Computed values

[Co(C10H8N2)(H2O)4]2+ (solvent: water), octahedral, quartet, ligand bound by 2 ring N; ligand, in any protonation state: 2,2′-bipyridine by B3LYP-D4/C-PCM with no outer waters → d(O–H) of the most positively charged hydrogen 0.971 Å, zero-point vibrational energy (ZPVE) 681.8 kJ mol⁻¹, number of atoms directly bonded to the cobalt atom 6
[Ge(C6H5O)(OH)4]⁻ anion in water, trigonal bipyramidal, singlet, ligand bound by 1 phenolic O; ligand, in any protonation state: phenolate by B3LYP-D4/C-PCM with no outer waters → d(O–H) of the most positively charged hydrogen 0.970 Å, zero-point vibrational energy (ZPVE) 390.0 kJ mol⁻¹, number of atoms directly bonded to the germanium atom 5
[Hf(C2H2O3)(OH)4]²⁻ dissolved in water, distorted octahedral, singlet, ligand bound by 1 alcohol O and 1 carboxyl O; ligand, in any protonation state: glycolate by B3LYP-D4/C-PCM with no outer waters → d(O–H) of the most positively charged hydrogen 0.967 Å, zero-point vibrational energy (ZPVE) 240.1 kJ mol⁻¹, number of atoms directly bonded to the hafnium atom 6
[TiO(C3H3O4)(H2O)3]+ in aqueous media, distorted octahedral, singlet, ligand bound by 2 carboxyl O, protonated at carboxyl O; ligand, in any protonation state: malonate by B3LYP-D4/C-PCM with no outer waters → d(O–H) of the most positively charged hydrogen 0.972 Å, zero-point vibrational energy (ZPVE) 376.4 kJ mol⁻¹, number of atoms directly bonded to the titanium atom 6
aqueous [As(C4H2O6)(OH)3]²⁻, octahedral, singlet, ligand bound by 2 alcohol O and 1 carboxyl O; ligand, in any protonation state: L-tartrate by B3LYP-D4/C-PCM with no outer waters → d(O–H) of the most positively charged hydrogen 0.971 Å, zero-point vibrational energy (ZPVE) 293.1 kJ mol⁻¹, number of atoms directly bonded to the arsenic atom 6
aqueous [TiO(H3SiO4)2(OH)2]²⁻, distorted square pyramidal, singlet, ligand bound by 2 O, protonated at O ×6; ligand, in any protonation state: silicate by B3LYP-D4/C-PCM with no outer waters → d(O–H) of the most positively charged hydrogen 0.968 Å, zero-point vibrational energy (ZPVE) 324.1 kJ mol⁻¹, number of atoms directly bonded to the titanium atom 5
aqueous [Cr(C3H2O4)(OH)(H2O)3] complex, octahedral, quartet, ligand bound by 2 carboxyl O; ligand, in any protonation state: malonate by B3LYP-D4/C-PCM with no outer waters → d(O–H) of the most positively charged hydrogen 0.972 Å, zero-point vibrational energy (ZPVE) 376.7 kJ mol⁻¹, number of atoms directly bonded to the chromium atom 6
aqueous [Ag(C3H3O4)(H2O)2] complex, distorted T-shaped, singlet, ligand bound by 1 carboxyl O, protonated at carboxyl O; ligand, in any protonation state: malonate by B3LYP-D4/C-PCM with no outer waters → d(O–H) of the most positively charged hydrogen 0.971 Å, zero-point vibrational energy (ZPVE) 292.6 kJ mol⁻¹, number of atoms directly bonded to the silver atom 3
aqueous [WO3(C2H4O2)(H2O)]²⁻, distorted octahedral, singlet, ligand bound by 2 alcohol O; ligand, in any protonation state: ethylene glycol by B3LYP-D4/C-PCM with no outer waters → d(O–H) of the most positively charged hydrogen 0.970 Å, zero-point vibrational energy (ZPVE) 249.6 kJ mol⁻¹, number of atoms directly bonded to the tungsten atom 6
aqueous [Hf(C4H3O5)(OH)(H2O)3] complex, distorted capped octahedral, singlet, ligand bound by 1 alcohol O and 2 carboxyl O; ligand, in any protonation state: L-malate by B3LYP-D4/C-PCM with no outer waters → d(O–H) of the most positively charged hydrogen 0.972 Å, zero-point vibrational energy (ZPVE) 425.5 kJ mol⁻¹, number of atoms directly bonded to the hafnium atom 7
aqueous [CrO2(C3H3O4)(OH)] complex, tetrahedral, singlet, ligand bound by 1 carboxyl O, protonated at carboxyl O; ligand, in any protonation state: malonate by B3LYP-D4/C-PCM with no outer waters → d(O–H) of the most positively charged hydrogen 0.979 Å, zero-point vibrational energy (ZPVE) 226.5 kJ mol⁻¹, number of atoms directly bonded to the chromium atom 4
aqueous [Ge(C6H4NO2)(OH)3(H2O)] complex, distorted octahedral, singlet, ligand bound by 1 carboxyl O and 1 ring N; ligand, in any protonation state: picolinate by B3LYP-D4/C-PCM with no outer waters → d(O–H) of the most positively charged hydrogen 0.972 Å, zero-point vibrational energy (ZPVE) 417.6 kJ mol⁻¹, number of atoms directly bonded to the germanium atom 6
aqueous [TeO2(C2H3O2)(OH)3]²⁻, octahedral, singlet, ligand bound by 1 carboxyl O; ligand, in any protonation state: acetate by B3LYP-D4/C-PCM with no outer waters → d(O–H) of the most positively charged hydrogen 0.973 Å, zero-point vibrational energy (ZPVE) 251.0 kJ mol⁻¹, number of atoms directly bonded to the tellurium atom 6
[Sc(C2H7O7P2)(H2O)6]2+ (solvent: water), square antiprismatic, singlet, ligand bound by 2 phosphoryl O, protonated at alcohol O and phosphoryl O ×3; ligand, in any protonation state: 1-hydroxyethane-1,1-diphosphonate by B3LYP-D4/C-PCM with no outer waters → d(O–H) of the most positively charged hydrogen 0.975 Å, zero-point vibrational energy (ZPVE) 708.4 kJ mol⁻¹, number of atoms directly bonded to the scandium atom 8
aqueous [Y(C2H5O7P2)(H2O)6] complex, square antiprismatic, singlet, ligand bound by 2 phosphoryl O, protonated at alcohol O and phosphoryl O; ligand, in any protonation state: 1-hydroxyethane-1,1-diphosphonate by B3LYP-D4/C-PCM with no outer waters → d(O–H) of the most positively charged hydrogen 0.970 Å, zero-point vibrational energy (ZPVE) 635.5 kJ mol⁻¹, number of atoms directly bonded to the yttrium atom 8
aqueous [Cr(C4H3O6)(H2O)3], octahedral, quartet, ligand bound by 1 alcohol O and 2 carboxyl O, protonated at alcohol O; ligand, in any protonation state: L-tartrate by B3LYP-D4/C-PCM with no outer waters → d(O–H) of the most positively charged hydrogen 0.973 Å, zero-point vibrational energy (ZPVE) 409.5 kJ mol⁻¹, number of atoms directly bonded to the chromium atom 6
aqueous [Hf(C5H7NO4)(OH)2(H2O)2] complex, distorted pentagonal bipyramidal, singlet, ligand bound by 1 amine N and 2 carboxyl O; ligand, in any protonation state: L-glutamate by B3LYP-D4/C-PCM with no outer waters → d(O–H) of the most positively charged hydrogen 0.971 Å, zero-point vibrational energy (ZPVE) 541.3 kJ mol⁻¹, number of atoms directly bonded to the hafnium atom 7
aqueous [Cd(SO4)(OH)(H2O)3]⁻, distorted trigonal bipyramidal, singlet, ligand bound by 1 sulfuryl O; ligand, in any protonation state: sulfate by B3LYP-D4/C-PCM with no outer waters → d(O–H) of the most positively charged hydrogen 0.971 Å, zero-point vibrational energy (ZPVE) 266.7 kJ mol⁻¹, number of atoms directly bonded to the cadmium atom 5
[CrF3(H2O)2]⁻ anion in water, square pyramidal, quintet by B3LYP-D4/C-PCM with no outer waters → d(O–H) of the most positively charged hydrogen 0.971 Å, zero-point vibrational energy (ZPVE) 135.4 kJ mol⁻¹, number of atoms directly bonded to the chromium atom 5
[Pd(C2H3N3)2(H2O)2]2+ (solvent: water), square planar, singlet, ligand bound by 2 ring N, protonated at ring N ×2; ligand, in any protonation state: 1,2,4-triazole by B3LYP-D4/C-PCM with no outer waters → d(O–H) of the most positively charged hydrogen 0.974 Å, zero-point vibrational energy (ZPVE) 463.5 kJ mol⁻¹, number of atoms directly bonded to the palladium atom 4
[Sn(C2H3N3)2(H2O)3]2+ (solvent: water), roughly square pyramidal, singlet, ligand bound by 2 ring N, protonated at ring N ×2; ligand, in any protonation state: 1,2,4-triazole by B3LYP-D4/C-PCM with no outer waters → d(O–H) of the most positively charged hydrogen 0.972 Å, zero-point vibrational energy (ZPVE) 514.4 kJ mol⁻¹, number of atoms directly bonded to the tin atom 5
[Ce(C2H6O7P2)(OH)(H2O)5]+ in aqueous media, dodecahedral, singlet, ligand bound by 2 phosphoryl O, protonated at alcohol O and phosphoryl O ×2; ligand, in any protonation state: 1-hydroxyethane-1,1-diphosphonate by B3LYP-D4/C-PCM with no outer waters → d(O–H) of the most positively charged hydrogen 0.971 Å, zero-point vibrational energy (ZPVE) 630.0 kJ mol⁻¹, number of atoms directly bonded to the cerium atom 8
[Zr(C3H2O4)2(OH)(H2O)2]⁻ anion in water, pentagonal bipyramidal, singlet, ligand bound by 4 carboxyl O; ligand, in any protonation state: malonate by B3LYP-D4/C-PCM with no outer waters → d(O–H) of the most positively charged hydrogen 0.970 Å, zero-point vibrational energy (ZPVE) 446.0 kJ mol⁻¹, number of atoms directly bonded to the zirconium atom 7
[Pb(C3H4N2)2(H2O)4]2+ (solvent: water), distorted pentagonal pyramidal, singlet, ligand bound by 2 ring N, protonated at ring N ×2; ligand, in any protonation state: pyrazole by B3LYP-D4/C-PCM with no outer waters → d(O–H) of the most positively charged hydrogen 0.970 Å, zero-point vibrational energy (ZPVE) 631.4 kJ mol⁻¹, number of atoms directly bonded to the lead atom 6
aqueous [Pb(C2H3O2)2(H2O)] complex, roughly square pyramidal, singlet, ligand bound by 4 carboxyl O; ligand, in any protonation state: acetate by B3LYP-D4/C-PCM with no outer waters → d(O–H) of the most positively charged hydrogen 0.971 Å, zero-point vibrational energy (ZPVE) 322.0 kJ mol⁻¹, number of atoms directly bonded to the lead atom 5
aqueous [Au(C3H4N2)2(H2O)2]³⁺, square planar, singlet, ligand bound by 2 ring N, protonated at ring N ×2; ligand, in any protonation state: pyrazole by B3LYP-D4/C-PCM with no outer waters → d(O–H) of the most positively charged hydrogen 0.979 Å, zero-point vibrational energy (ZPVE) 523.1 kJ mol⁻¹, number of atoms directly bonded to the gold atom 4